Calculations on CuZn2GaTe4 in I-42m with r2SCANh yield a formation energy of -0.51 eV atom⁻¹.
With r2SCAN+rVV10, we obtain for SrZrF6 in Cmme a formation energy of -4.20 eV atom⁻¹.
Calculations on IrAl5 in I4/mcm with DFT (r2SCAN) yield a formation energy of -0.50 eV atom⁻¹.
Calculations on O3-NaScO2 with DFT (r2SCAN) yield a formation energy of -3.13 eV atom⁻¹.
With DFT (r2SCAN), we obtain for CaTb2S4 in Fd-3m a formation energy of -2.38 eV atom⁻¹.
With DFT (r2SCAN), we obtain for Th6Cd23 in Fm-3m a formation energy of -0.16 eV atom⁻¹.
Calculations on RbIrS2 in R-3m with r2SCAN+rVV10 yield a formation energy of -0.86 eV atom⁻¹.
With r2SCAN+U, we obtain for LiMnTiO4 in Imma a formation energy of -2.64 eV atom⁻¹.